Formula & Symmetry & System & Functional & Remark & Result \\
\hline
β-Si₃N₄(0001) slab with 6.0 NH₂ and 6.0 NH surface sites per nm² & - & reaction N-Ti(NMe2)3* + NH3 + NH3 → N-Ti(NH2)(NMe2)2* + HNMe2 + NH3 (co-reactant's ligand exchange; following N-H* + Ti(NMe2)4 → N-Ti(NMe2)3* + HNMe2; the grafted Ti is bonded to one NH of the surface), computational cell spanning 1.50 nm^2 & RPBE//r2SCAN+rVV10 & r2SCAN+rVV10 missed its lab check on barriers & forward barrier from the adsorbed state 1.49 eV; TS energy relative to isolated reactants 1.75 eV; backward activation energy from the adsorbed product complex 0.93 eV; overall activation energy (maximum energy increase from any state to any later state, including desorption) 1.75 eV \\
monoclinic HfO₂ & - & Ti–Zr defect pair (TiHf–ZrHf), charge -1, spin 1/2, about C1 symmetry, nucleus: O with 2 Hf at 2.00 to 2.09 Å and 1 Ti at 2.05 Å, 2.05 Å from the atom with the most spin & DD-PBE0 on HSE06 geometries & - & isotropic hyperfine interaction with the oxygen-17 nucleus 4.27 MHz; ¹⁷O anisotropic HFCC A_aniso (A∥ = A_iso + 2A_aniso) -2.14 MHz; e²qQ/h for ¹⁷O 0.91 MHz; local spin population from Voronoi analysis 0.018 electrons \\
the intermediate in the aqueous cleavage of the Si-O bond of Si(OH)3-OH by water (helped by NH4⁺) & - & 3 further explicit waters, etchant at 1 mol/L, associative path; at this point: adduct & ωB97M-V/SMD//B3LYP-D4 & - & WBI of the Si–O bond to the leaving group 0.47; central Si atomic charge (IAO) 1.87 e; IAO charge on the leaving O -0.81 e \\
clean Pd(111) & - & F atom (in F5W; bonded to W; F-W 1.87 Å) of the adsorbed product of the step WF6 → WF5* + F*, adsorption density 0.95 nm⁻² & RPBE ΔSCF on r2SCAN+rVV10 geometries & its lab check passed, but had no case like this; the product may have lower forms; a charge-transfer final state, so the main line may lie higher & binding energy of the F 1s photoemission line (zero at the Fermi level, calibrated using one measured line) 683.32 eV \\
Si2 Zr1 & Cmcm & Y incorporated on the Si sublattice (YSi), lowest-energy inequivalent site & PBEsol on r2SCAN geometries & not checked against measurements & heat of solution of yttrium (references: bulk Y and bulk Si) 2.05 eV \\
H₃O⁺-assisted hydrolysis of In(OH)₂(H₂O)–PH₂ (a cluster mimicking InP) at the In–P bond in water & - & microsolvated by 3 additional H2O, c(etchant) = 1 mol/L, bond hydrolysis & ωB97M-V/C-PCM//B3LYP-D4 & this method missed its lab check; the metal has fewer neighbors than in many solids, so may react far more easily than its film; the metal may hold too few waters; ωB97M-V's barriers on metals are below measured ones & effective activation Gibbs energy at 25 °C (maximum rise above the lowest preceding minimum, reactants included) 89.5 kJ mol⁻¹; log10 of the per-bond transition state theory rate in s⁻¹ at 25 °C in 1 M etchant -2.9 \\
reaction Rh(acac)(CO)2* → Rh(CH3C(O)CHC(CH2)O)(CO)2* + H* on Rh(211) precovered with 1.7 acac per nm² & - & 1.78 nm² cell, acac: acetylacetonate & harmonic transition-state theory on r2SCAN+rVV10//rev-vdW-DF2 & the same calculation in rev-vdW-DF2 missed its lab check on clean surfaces' barriers; the slab's lower magnetic state isn't used; may be too fast, as any rise to the separated fragments isn't counted & log₁₀ of the forward rate constant k_f (s⁻¹) at 200 °C 4.4; log₁₀ of the forward rate constant k_f (s⁻¹) at 300 °C 5.7; log₁₀ of the forward rate constant k_f (s⁻¹) at 400 °C 6.6 \\
Zr & P6₃/mmc & substitutional V on the Zr site at a prismatic ⟨a⟩ edge dislocation, slip vector 1/3⟨11-20⟩, slip plane (11̄00), dislocation line parallel to [0001], linear defect density 1 per 10.2 Å & RPBE on PBEsol geometries & the same calculation in r2SCAN missed its lab check in other metals & E_b to the dislocation, positive if attractive 0.66 eV \\
CoSi & P213 & randomly placed interstitial N atoms, 6.2 per 100 lattice sites, begun with parallel moments & DFT (PBEsol) & - & DOS at E_F 0.33 states/(eV atom) \\
Ru & P63/mmc & ordered alloy with Ta on 1 of 16 Ru sites, neutral Ru15Ta cell of symmetry P-6m2, in tension along [0001], other stresses relaxed & r2SCAN meta-GGA & run without spin, though a magnetic state lies lower at the highest stress & elastic strain energy per atom under a tensile strain of 1% 2.3 meV atom⁻¹; elastic strain energy per atom under a tensile strain of 2.5% 14.1 meV atom⁻¹; elastic strain energy per atom under a tensile strain of 5% 53.6 meV atom⁻¹; elastic strain energy per atom under a tensile strain of 7.5% 113.9 meV atom⁻¹; elastic strain energy per atom under a tensile strain of 8.8% 150.4 meV atom⁻¹; elastic strain energy per atom under a tensile strain of 10% 190.2 meV atom⁻¹ \\
Si-C bond breaking by F⁻ in the water-solvated Si(OH)₃-CH₃ cluster model of a low-dielectric-constant organosilicate & - & cluster-continuum, 1 added explicit waters, etchant at 1 M, addition–elimination via an adduct & DLPNO-CCSD(T)/CBS//B3LYP-D4 plus ωB97M-V/SMD solvation & this method missed its lab check; B3LYP-D4 and ωB97M-V disagree, so the saddle may be misplaced; with so few waters the barrier may be far off & effective activation Gibbs energy at 25 °C (maximum rise above the lowest preceding minimum, reactants included) 133.5 kJ mol⁻¹; log10 of the per-bond transition state theory rate in s⁻¹ at 25 °C in 1 M etchant -10.6 \\
OH adsorbed on F-precovered Ir(211) with 14.6 F atoms per nm² & - & periodic surface cell of 1.09 square nanometres & r2SCAN+rVV10//rev-vdW-DF2 & the same calculation in rev-vdW-DF2 missed its lab check on clean surfaces; the layer rearranges into a higher form than its reference, and a lower one may exist; the layer has a lower arrangement that the search missed & E_form using H₂O gas and H₂ gas as references 0.07 eV; ΔΔE_ads vs. clean surface (positive = weaker binding) 0.89 eV \\
the aqueous equilibrium [Au(C3H4N2)(H2O)3]³⁺ ⇌ [Au(C3H4N2)(OH)(H2O)2]²⁺ + H⁺ & - & ligand, in any protonation state: imidazole & ωB97M-V/SMD//B3LYP-D4 with no outer waters and a literature proton hydration energy & this method missed its lab check; the method's mean absolute error on like measurements is 4.1 log units & dissociation constant (pKa, 25 °C) -17.0; standard free energy of reaction (ΔG°_r, 25 °C) -97.1 kJ mol⁻¹ \\
amorphous Ga₂O₃ & - & Ga atom (with a share of the trapped electrons; neighbours O at 1.87, 1.89 and 1.89 Å; nearest metal Ga at 2.41 Å; 3.21 Å from the defect) at interstitial H (charge -1; as a hydroxyl; nearest metals Ga at 2.4 Å, Ga at 2.6 Å, Ga at 2.6 Å, Ga at 2.7 Å and Ga at 2.8 Å) & r2SCAN meta-GGA & not checked against measurements; a learned potential made the glass; metals trap two of the electrons; includes a lasting rearrangement of the glass; without the cell's charged background, about 0.2 eV higher per unit of positive charge; with the core hole its sign may differ & ΔE_B(Ga 1s, initial state) with respect to the pristine-film Ga average -0.36 eV; initial-state Ga 1s core-level binding energy shift relative to the same atom in the defect-free structure -0.05 eV \\
gas-phase reaction between GeH₄ and SiHCl yielding the insertion product GeH₃SiH₂Cl & - & - & ωB97X-D3(BJ) & - & Ge–H bond distance (reacting bond, first reactant) 1.53 Å; BO_Mayer(Ge–H) of the reacting bond in reactant 1 0.96; Hirshfeld charge of Ge in the first reactant 0.24 e \\
CH₃CH(CH₂)NC(CH₂)NCH(CH₃)CH₃ on the Ni/Si-terminated NiSi(010) surface (b < a < c setting) & - & - & r2SCAN+rVV10//rev-vdW-DF2 & the same calculation in rev-vdW-DF2 missed its lab check; the surface itself rearranges & ΔE_f (vs. CH₄(g), NH₃(g), H₂(g)) 5.23 eV \\
cleavage of Al(C₂H₅)₃I* into Al(C₂H₅)₃* and I* on Al/Cu-terminated η2-CuAl(001) (setting with b shortest and a longest) & - & - & harmonic transition-state theory on RPBE//rev-vdW-DF2 & only an estimate, as no saddle converged & log₁₀ of the forward rate constant k_f (s⁻¹) at 200 °C 8.5; log₁₀ of the forward rate constant k_f (s⁻¹) at 300 °C 9.3; log₁₀ of the forward rate constant k_f (s⁻¹) at 400 °C 9.9; log10 of the site-normalized backward rate constant in s⁻¹ at unit coverages, 300 °C 7.8 \\
gas-phase reaction Al(CH3CH(CH3)O)(CH3)2 + Si(OH)3(Si(OH)3) → Al(CH3CH(CH3)O)(Si(OH)3)(CH3) + Si(OH)3(CH3) & - & second reactant: a molecular model of an oxygen vacancy, which is an Si-Si bond; surface modeled: silica & ωB97M-V//ωB97X-D3(BJ) & not checked against measurements; another of the model's groups binds in the highest saddle, which may lie too low; a lower saddle may exist & 298 K enthalpy of the transition structure for elementary step 1 of 2 on the singlet PES relative to infinitely separated reactants -1.0 kJ mol⁻¹ \\
a-GaZnO (Ga:Zn = 5:1) & - & Ga atom (bonded to 5 O; 2.56 Å from the defect) at interstitial H (charge +1; as a hydroxyl; nearest metals Ga at 2.5 Å, Ga at 2.6 Å, Ga at 2.6 Å, Ga at 2.7 Å and Ga at 3.3 Å) & r2SCAN meta-GGA & not checked against measurements; a learned potential made the glass; includes a lasting rearrangement of the glass; without the cell's charged background, about 0.2 eV higher per unit of positive charge; with the core hole its sign may differ & ΔE_B(Ga 1s, initial state) with respect to the pristine-film Ga average 0.22 eV; initial-state Ga 1s core-level binding energy shift relative to the same atom in the defect-free structure -0.09 eV \\
the reaction TiCl4(g) + 2 Si3H8(g) → TiSi2(s) + 2 SiCl2(g) + 4 H2(g) + 2 SiH4(g) & - & - & rev-vdW-DF2 & this method missed its lab check, putting depositions too far uphill & electronic energy change of the reaction, ΔE 2.00 eV; free energy of reaction, ΔG_r, at 200 °C and a partial pressure of 1 bar for each gas -0.87 eV; free energy of reaction, ΔG_r, at 300 °C and a partial pressure of 1 bar for each gas -1.40 eV; free energy of reaction, ΔG_r, at 400 °C and a partial pressure of 1 bar for each gas -1.93 eV \\
the gas-phase dissociative ionization e⁻ + LaEt2(OH) → LaEt2⁺ + OH + 2 e⁻ & - & - & r2SCAN-D4//ωB97X-D3(BJ) & not checked against measurements & 0 K thermochemical threshold energy 9.83 eV \\
wurtzite ZnO & - & In incorporated on the Zn sublattice (InZn), net charge +1 e & PBEsol (partly with r2SCAN force constants) + T-matrix & not checked against measurements; the defect's scattering is probably a little low; a charged defect's resonance can depend on the cell's size & lowest resonant phonon-scattering frequency, sharp or broad, from the scattering phase shifts 2.3 THz \\
a-InGaO (In:Ga = 2:1) & - & O atom (bonded to 3 Ga at 1.79 to 1.94 Å), quenched, defect-free, sample ID 7 & r2SCAN meta-GGA & such values missed their lab check; a learned potential made the glass & C_Q (e²qQ/h) of ¹⁷O 5.41 MHz; quadrupolar asymmetry 0.25 \\
amorphous InGaZnO₄ & - & Ga atom (neighbours O at 1.83, 1.86 and 1.88 Å; H at 1.56 Å; nearest metal Ga at 2.93 Å; 1.56 Å from the defect) at an O vacancy holding one H (charge -1; as H on metal; the missing O was bonded to 1 In, 2 Ga and 1 Zn; nearest metals Ga at 1.5 Å, Zn at 1.7 Å, In at 2.4 Å, Ga at 2.5 Å and Ga at 2.9 Å) & r2SCAN ΔSCF & not checked against measurements; a learned potential made the glass; it may ionize in a larger cell; metals trap two of the electrons, and in HSE06 such forms are almost never as stable as charge +1; without the cell's charged background, about 0.2 eV higher per unit of positive charge & ΔE_B(Ga 2p) with respect to the pristine-film Ga average -0.63 eV \\